Simulation summary

With LDA (CP2K, on a learned potential's structure, transmission mesh ang: 150), we obtain for a Σ19(116) grain boundary in Mo, second form, with its roomy atom taken out, in a 2-fold cell a specific resistance of 0.9051 fΩ m². With LDA (CP2K, unrelaxed, minimal basis), we obtain for the sulfur-substituted Σ17(530) boundary in copper (second structure, solute on the loosely packed site) a specific resistance of 0.4695 fΩ m². With LDA (CP2K, on a learned potential's structure), we obtain for a (20-23) grain boundary in Ru, second form, with its tight atom taken out, in a 2-fold cell a specific resistance of 0.7118 fΩ m². With LDA (SIESTA, on a learned potential's structure, single-ζ), we obtain for a Σ3 twist (110) grain boundary in Mo with S for its roomy atom and S for its tight atom a specific resistance of 0.8722 fΩ m². Calculations on a Σ7 twist (0001) grain boundary in Ru with S for its tight atom with LDA (CP2K, unrelaxed, minimal basis) yield a specific resistance of 0.5732 fΩ m². Calculations on Cu Σ9(221) GB + V_Cu (tight site) with LDA (SIESTA, on a learned potential's structure, single-ζ) yield a specific resistance of 0.2419 fΩ m². Calculations on a Σ3(111) copper grain boundary modeled in a 3-fold supercell with an interstitial oxygen impurity at site 3 with LDA (SIESTA, unrelaxed, minimal basis) yield a specific resistance of 0.7593 fΩ m². Calculations on the Mo Σ17(410) GB (configuration 2) with C interstitials in positions 1 and 2 and O substituting for Mo at the compressed site with LDA (CP2K, on a learned potential's structure) yield a specific resistance of 1.126 fΩ m². With LDA (CP2K, unrelaxed, minimal basis), we obtain for the Ru (10-11) grain boundary with C at interstitial site 1 a specific resistance of 0.4921 fΩ m². With LDA (CP2K, on a learned potential's structure), we obtain for a Σ5(310) CSL boundary in Mo decorated with C at interstice no. 1 a specific resistance of 1.661 fΩ m². Calculations on the Ru (11-22) grain boundary with O at interstitial site 1 with r²SCAN (CP2K, on a learned potential's structure) yield a specific resistance of 0.5139 fΩ m². With LDA (CP2K, on a learned potential's structure), we obtain for a Σ27(115) grain boundary in Ir, second form, with its tight atom taken out a specific resistance of 0.6156 fΩ m². Calculations on a (10-15) grain boundary in Ru with S in hole 2 and S for its roomy atom and C for its tight atom with LDA (CP2K, on a learned potential's structure) yield a specific resistance of 1.004 fΩ m². With LDA (SIESTA, unrelaxed, basis: double-ζ polarised, transmission mesh ang: 130), we obtain for a Σ3(112) twin boundary in Mo with O occupying interstitial position 3 a specific resistance of 0.8994 fΩ m².